crystal & symmetry & case & functional & defect's formation energy in mid-gap, under the growth that favours it [eV] \\
\hline
CuAlTe2 & Pmc21 & interstitial H & the study of a defect (r²SCAN, against HSE06's band edges) & 1.36 \\
Ca3Sb2 & Pnma & Na on Ca's site & the study of a defect (r²SCAN+rVV10, against HSE06's band edges) & 0.60 \\